{"formula": "monoclinic ordered In₀.₅Ga₂.₅NAs₂", "sg": "Pm", "case": "Se_As center (site 3 of 4), 1 out of 8", "xc": "r2SCAN+rVV10", "remark": "doubtful: it includes the strain energy of another functional's geometry", "substitution energy [eV]": -0.3}
{"formula": "tetragonal MgAl₂Se₄", "sg": "I-42m", "case": "Sb_Se center, 1 out of 20", "xc": "r2SCAN+D4", "remark": "doubtful: it includes the strain energy of another functional's geometry", "substitution energy [eV]": 2.6}
{"formula": "MgCd2SeTe2", "sg": "Imm2", "case": "Ga substituting for Cd (next to 2 Se and 2 Te), 1 in 10", "xc": "GGA-PBEsol", "substitution energy [eV]": 0.9}
{"formula": "orthorhombic Ca₂IrPt₃Al₄", "sg": "C222", "case": "Sn_Al center (site 1 of 3), 1 out of 12", "xc": "SOGGA11", "remark": "doubtful: it includes the strain energy of another functional's geometry", "substitution energy [eV]": 0.8}
{"formula": "Mn3Al9Si", "sg": "P63/mmc", "case": "Mo substituting for Mn, 1 in 6", "xc": "SOGGA", "remark": "doubtful", "substitution energy [eV]": 0.6}
{"formula": "trigonal WTi₂SiC₄", "sg": "P3m1", "case": "Ta_W center, 1 out of 4", "xc": "r2SCAN+rVV10", "substitution energy [eV]": -1.5}
{"formula": "tetragonal Ru₂ZnO₆", "sg": "P4₂/mnm", "case": "Mo_Ru center, 1 out of 8", "xc": "HSE", "remark": "doubtful: it includes the strain energy of another functional's geometry", "substitution energy [eV]": -4.6}
{"formula": "Hf2ZnSi", "sg": "P-1", "case": "Pb substituting for Si, 1 in 8", "xc": "GGA-PBEsol", "substitution energy [eV]": 2.4}
{"formula": "tetragonal HfGeO₄", "sg": "I4₁/a", "case": "W_Ge center, 1 out of 4", "xc": "r²SCAN", "substitution energy [eV]": 0.9}
{"formula": "tetragonal TiWCr₂N₂", "sg": "P4mm", "case": "C_N center (next to 1 Cr, 1 Ti and 4 W), 1 out of 8", "xc": "GGA-PBEsol", "substitution energy [eV]": 1.0}
{"formula": "BaTeO4", "sg": "P21/c", "case": "Se substituting for O (site 3 of 4), 1 in 32", "xc": "r²SCAN", "remark": "doubtful: the cell isn't fully relaxed", "substitution energy [eV]": 3.3}
{"formula": "monoclinic BaIrO₃", "sg": "C2/c", "case": "K_Ba center (10-fold site), 1 out of 6", "xc": "r²SCAN", "substitution energy [eV]": 3.2}
{"formula": "rhombohedral Ta₆MnAl₆", "sg": "R-3m", "case": "Nb_Ta center (14-fold site), 1 out of 24", "xc": "PET-OMat-S (machine-learned potential)", "remark": "not the ground state", "substitution energy [eV]": -0.1}
{"formula": "Heusler NbCo2Al", "sg": "Fm-3m", "case": "V substituting for Nb, 1 in 8", "xc": "MACE-MPA-0 (machine-learned potential)", "substitution energy [eV]": -0.1}
{"formula": "In3Ga2N5", "sg": "I-4m2", "case": "Ge substituting for Ga, 1 in 10", "xc": "mBEEF", "remark": "doubtful: it includes the strain energy of another functional's geometry", "substitution energy [eV]": 1.0}
{"formula": "hexagonal WAl₅", "sg": "P6₃22", "case": "Ta_W center, 1 out of 6", "xc": "r²SCAN", "substitution energy [eV]": -0.3}